First-principles data

crystal & case & theory & remark & ground-state QTAIM charge of Cu [e] & Bader charge of Cu with the core hole (hole charge included) [e] \\
\hline
bare Cu(100) surface & surface Cu atom (bonded to 8 Cu, and to C and Ru of the adsorbate; 0.1 Å above the adsorbate-free surface's top heavy atom) beside intact adsorbed Ru(EtCp)2, 0.99 nm⁻² coverage & r2SCAN on r2SCAN+rVV10 geometries & partly dissociated, with a bond stretched by over 18% & 0.12 & 0.61 \\